HSE06 band edges on the r2SCAN+rVV10 line-up gives an MFM capacitor at V = 0 (film: Pca21 Hf0.5Zr0.5O2 (001), both electrodes: W (110)) (8-cation-plane ordered alloy film, W (bcc) strained to match, abrupt contacts, down-polarized single-domain state, P vs. cubic fluorite, top contact with 1/2 added O per terminal cation) (remark: this method missed its lab check) an electron barrier Φe at the interface with negative bound polarization charge of 2.14 eV, an electron barrier height for polarization directed toward the interface of 2.33 eV, a p-type SBH (polarization away from the interface) of 3.63 eV and an EF − EV at the interface that the polarisation points towards of 3.44 eV.
RPBE on r2SCAN+rVV10 geometries gives a shorted capacitor of tetragonal (P4mm) PbTiO3 (001) between Pt(001) electrodes (17 cation planes thick, ending in TiO2, fcc Pt strained to fit the film, abrupt single-domain model, with Nb in place of all the outermost cations at its top interface, polarized away from the top interface) (remark: the same calculation in HSE06 missed its lab check) an electron barrier Φe at the interface with negative bound polarization charge of 0.31 eV, an electron barrier height for polarization directed toward the interface of 0.42 eV, a p-type SBH (polarization away from the interface) of 1.47 eV and an EF − EV at the interface that the polarisation points towards of 1.37 eV.
LDA on r2SCAN+rVV10 geometries gives a shorted capacitor of polar (Pca21) Hf0.5Zr0.5O2 (111) between Mo(111) electrodes (6 cation planes thick, ordered alloy, bcc Mo strained to fit the film, abrupt single-domain model, polarization counted from cubic fluorite) (remark: the same calculation in HSE06 missed its lab check; the electrode is strained by up to 7.2%) an electron barrier Φe at the interface with negative bound polarization charge of 0.69 eV, an electron barrier height for polarization directed toward the interface of 0.92 eV, a p-type SBH (polarization away from the interface) of 3.30 eV and an EF − EV at the interface that the polarisation points towards of 3.07 eV.
PBEsol with a finer k-mesh on r2SCAN+rVV10 geometries gives a RhAl(110)/FE-HfO2(001) (Pca2_1)/RhAl(110) junction at zero bias (short circuit) (film: 8 cation layers, single domain, electrodes: CsCl-type RhAl strained to film, interfaces: abrupt, polarization reference: cubic fluorite) (remark: the same calculation in HSE06 missed its lab check) an electron barrier Φe at the interface with negative bound polarization charge of 1.81 eV, an electron barrier height for polarization directed toward the interface of 2.10 eV, a p-type SBH (polarization away from the interface) of 2.61 eV and an EF − EV at the interface that the polarisation points towards of 2.32 eV.
PBEsol with a finer k-mesh on r2SCAN+rVV10 geometries gives a zero-bias junction of w-Al0.67Sc0.33N(0001) with N-terminated ZrN(111) on both sides (film thickness 8 cation planes, less abundant cation ordered in zigzag chains, rock-salt-structured ZrN strained in-plane to match the film, atomically sharp interfaces, single-domain state) (remark: the same calculation in HSE06 missed its lab check; an electrode reconstructed) an electron barrier Φe at the interface with negative bound polarization charge of 1.79 eV, an electron barrier height for polarization directed toward the interface of 1.10 eV, a p-type SBH (polarization away from the interface) of 0.85 eV and an EF − EV at the interface that the polarisation points towards of 1.54 eV.
PBEsol with a finer k-mesh on r2SCAN+rVV10 geometries gives a zero-bias junction of w-Al0.67Sc0.33N(0001) with Si-terminated NiSi2(111) on both sides (8 cation planes thick, ordered alloy with zigzag chains of the rarer cation, fluorite-type NiSi2 strained to fit the film, abrupt single-domain model) (remark: the same calculation in HSE06 missed its lab check) an electron barrier Φe at the interface with negative bound polarization charge of 0.98 eV, an electron barrier height for polarization directed toward the interface of 1.01 eV, a p-type SBH (polarization away from the interface) of 1.83 eV and an EF − EV at the interface that the polarisation points towards of 1.79 eV.
TASK on r2SCAN+rVV10 geometries predicts that the short-circuited Al/KNbO3/Al heterostructure (tetragonal P4mm film, all layers (001)-oriented) (16 cation planes thick, ending in NbO2 below and KO above, fcc Al strained to fit the film, abrupt single-domain model, polarized away from the top interface) (remark: the same calculation in HSE06 missed its lab check; an electrode reconstructed; sensitive to the k-mesh; carriers spilled into the film in r2SCAN+rVV10, so barriers and fields reflect a pinned band edge, not the interface) has an electron barrier Φe at the interface with negative bound polarization charge of 0.02 eV, an electron barrier height for polarization directed toward the interface of -0.46 eV, a p-type SBH (polarization away from the interface) of 2.41 eV and an EF − EV at the interface that the polarisation points towards of 2.90 eV.
RPBE on r2SCAN+rVV10 geometries gives a shorted capacitor of polar (Pca21) Hf0.5Zr0.5O2 (001) between O-ended RuO2(100) electrodes (8 cation planes thick, ordered alloy, rutile RuO2 strained to fit the film, abrupt single-domain model, polarization counted from cubic fluorite) (remark: the same calculation in HSE06 missed its lab check; sensitive to spin; the film became distorted at an interface) an electron barrier Φe at the interface with negative bound polarization charge of 3.34 eV, an electron barrier height for polarization directed toward the interface of 1.88 eV, a p-type SBH (polarization away from the interface) of 0.79 eV and an EF − EV at the interface that the polarisation points towards of 2.25 eV.